rhombohedral ordered Hg0.5Zn0.5O (space group R-3m), (10-10) facet, slab thickness = 4.6 Å / r²SCAN / surface energy 1.1 J/m^2
Hf2PdSi2 (space group C2/m), (100) surface, 8.9 Å film / HSE (remark: doubtful: it includes the strain energy of another functional's geometry) / surface energy 2.2 J/m^2